Al2InN3 in P3m1, #156 | PBE0 | calculated widest band gap in the vicinity of the Fermi level 2.901 eV | calculated energy gap between occupied and unoccupied states 2.901 eV
Ti5WC6 in C2/m, #12, (100) face, 6.4 Å thin film | DFT-r2SCAN | WF 4.0 eV
Ba2RbPCl2 in P-6m2, #187 | PET-OMAD-S (machine-learned potential) | Hill-averaged shear modulus G_H 14.78 GPa | isotropic Young's modulus in the Voigt–Reuss–Hill (VRH) scheme 37.21 GPa | C11 48.44 GPa | C12 20.51 GPa | C13 10.31 GPa | C33 52.54 GPa
NbTaSc2O8 in Immm, #71 | MACE-MPA-0+D3(BJ) (machine-learned potential) | enthalpy of formation -3.3 eV atom⁻¹